DFT results

Formula  Space group  System  Method  Result
Au₂AgIn  P-6m2  -  SevenNet-l3i5 (machine-learned potential)  volume 19.5 Å³ per atom
HfSi2O6  C222  +1.5% shear strain between [001] and [100]  HSE06@PBE  theoretical Eg^dir 6.897 eV
Co8SiGe3  Imm2  at 16 GPa  MACE-MPA-0 (machine-learned potential)  volume 10.8 Å³ per atom
GeSi₄  R-3m  +1.5% uniaxial strain along [1-100]  PBE0  theoretical Eg^dir 2.369 eV